First-principles data

formula & method & remark & thermochemical threshold at 0 K [eV] \\
\hline
gas-phase dissociative electron attachment e⁻ + AlH2(tBu) → AlH2 + tBu⁻ & ωB97M-V//ωB97X-D3(BJ) & not checked against measurements & 3.11 \\
e + MnCl(CO)2 → CO + MnCl(CO)+ + 2e (dissociative ionization, gas phase) & r2SCAN-D4//ωB97X-D3(BJ) & not checked against measurements & 8.34 \\
the gas-phase dissociative electron attachment e⁻ + TiEtCl → TiCl + C2H5⁻ & r2SCAN-D4//ωB97X-D3(BJ) & not checked against measurements & 2.86 \\
the gas-phase dissociative ionization e⁻ + InMe(SMe) → In(SMe)⁺ + CH3 + 2 e⁻ & r2SCAN-D4//ωB97X-D3(BJ) & not checked against measurements & 8.70 \\